optB88-vdW//r²SCAN+rVV10 run on bare TiN(100), bis(ethylbenzene)molybdenum adsorbed on a full inhibitor layer of pyridine (bound by pyridine → C5H4N* + ½ H2; 4.5 per nm²), 1.78 nm² cell (remark: not checked against measurements; a structure isn't fully relaxed; its electronic state is in doubt) finished: adsorption energy of the intact molecule, negative when bound = -0.88 eV
r²SCAN+rVV10 run on Zr(NEtMe)4 adsorbed on Si(111), with one H on each top Si atom, coverage 0.65 × 10¹⁴ cm⁻², molecular state finished: shortest adsorbate-surface H···H contact (non-bonded) = 2.19 Å, maximum adsorption-induced Zr–N bond length change = -0.023 Å, maximum adsorption-induced C–H bond length change = -0.010 Å
ωB97M-V without VV10//ωB97X-D3(BJ) run on gaseous AlH2(nBu), name: butyldihydridoaluminium (remark: not checked against measurements) finished: mean static electronic polarizability ⟨α⟩ = 11.9 Å3
r²SCAN+rVV10 run on unsupported (010) nanosheet comprising 8 cationic layers of orthorhombic Pca21-HfO2, polar along c, both faces bare (remark: not checked against measurements) finished: surface energy (mean of both faces) = 2.33 J/m2, E_rel (reference: bulk monoclinic P21/c) = 523.3 meV per cation, bulk energy difference ΔE, parent phase minus monoclinic (P21/c) phase = 44.8 meV per cation, vacuum-level difference ΔE_vac between the two sides (absolute value) = 0.00 eV